Computed values

RhSb3S8 (R-3m, rhombohedral) by r²SCAN+rVV10 (remark: without LO-TO splitting) => highest phonon wavenumber at q = 0 (without LO–TO splitting) 343 cm⁻¹
C3H3LiMnO6 (P2_13, cubic) by HSE06 => ε_∞ 2.28, RI 1.51, Δn 0.000, optical reflectivity at photon energies below E_g 0.041, electronic part of the polarisability (α_el) 11.6 Å³ per formula unit